Simulation summary

| Formula | Space group | Functional | Energy of mixing ΔE_mix (reference states: Cu2CdGeSeTe3 and Cu2CdGeSTe3, both in space group Cm) [meV/atom] |
|---|---|---|---|
| monoclinic Cd2 Cu4 Ge2 S1 Se1 Te6 | Cm, no. 8 | hybrid DFT (HSE06) | 1.116 |